Calculated properties

cubic OsSeS [P2_13]; HSE; theoretical smallest valence-to-conduction band separation at the same k-point: 1.21 eV; bandgap calculated with spin–orbit coupling (SOC): 0.72 eV; ρ_calc: 10.40 g/cm³; formation energy with respect to competing phases: 21 meV per atom
CuSiO3 [P4/m], (100) surface; r2SCAN+U+rVV10; γ_surf: 0.2 J/m2
monoclinic Mg2CdBe2Te5 [Cc]; r2SCAN+rVV10; magnetic moment: 0.0 Bohr magnetons per atom
orthorhombic YF3 [Pnma]; r2SCAN+rVV10; magnetic moment: 0.0 Bohr magnetons per atom
Al34(NH)4(NH2)N31 [Cm]; r²SCAN; K0: 187 GPa
cubic BaSrTiGeO6 [F-43m]; r²SCAN; volume: 12 Å³ per atom
orthorhombic LuScMg4Rh4 [Cmmm]; r²SCAN; enthalpy of formation: -0.7 eV per atom
tetragonal rubidium uranate [I4/mmm]; r²SCAN; magnetic moment: 0.0 Bohr magnetons per atom